First-principles data

According to PBE+D3(BJ), a sheet of CdCl2 (two layers, parallel, Cl over Cd) has an interlayer binding energy of the bilayer of 0.182 J/m^2.

According to PET-OMAD-S+D3(BJ) (machine-learned potential), a sheet of ScBiSe2Te (two layers, parallel, Te over Sc) has an interlayer binding energy of the bilayer of 0.711 J/m^2.